attack of aqueous F⁻, accompanied by NH4⁺, that breaks the Si–Si bond of the Si cluster model Si(SiH3)2(OH)-SiH3, associative reaction path, 1 M etchant as a preformed complex, 3 added explicit waters | ωB97M-V/C-PCM//B3LYP-D4 (remark: this method missed its lab check; the change with temperature is unreliable) | log10 of the Eyring rate per bond in s⁻¹ (80 °C, 1 mol/L of preassociated etchant): 2.1
the aqueous cleavage of the Si-O bond of Si(OH)3-OSiF3 (a cluster model of SiO2) by water (helped by H3PO4), 3 further explicit waters, etchant at 1 mol/L, associative path | r²SCAN-D4/SMD//B3LYP-D4 (remark: this method missed its lab check; the change with temperature is unreliable) | log10 of the Eyring rate per bond in s⁻¹ (80 °C, 1 mol/L of etchant): 0.9 | log10 of the Eyring rate per bond in s⁻¹ (160 °C, 1 mol/L of etchant): 0.9
aqueous-phase rupture of the Al–N linkage in Al(OH)2(H2O)-NHAl(OH)2(H2O), a cluster mimicking AlN, by HF2⁻ in the presence of NH4⁺, microsolvated by 3 additional H2O, c(preassociated etchant) = 1 mol/L, entering ligand first adds to the metal center | LC-ωPBE-D3(BJ)/SMD//B3LYP-D4 (remark: this method missed its lab check; the change with temperature is unreliable; the metal has fewer neighbors than in many solids, so may react far more easily than its film; the metal may hold too few waters; ωB97M-V's barriers on metals are below measured ones; forms with a further bridge, which can be much lower, were left out) | log10 of the Eyring rate per bond in s⁻¹ (80 °C, 1 mol/L of preassociated etchant): 6.4
splitting of the germanium–hydrogen bond of GeH2(SiH3)–H (a cluster mimicking SiGe) by the HF2⁻ anion in water, 3 additional explicit water molecules, 1 M etchant, direct pathway without adduct formation | DLPNO-CCSD(T)/CBS//B3LYP-D4 plus ωB97M-V/SMD solvation (remark: this method missed its lab check; the change with temperature is unreliable; ωB97M-V's barriers for Ge and SiGe are far above those from measured etch rates) | log10 of the Eyring rate per bond in s⁻¹ (80 °C, 1 mol/L of etchant): -10.2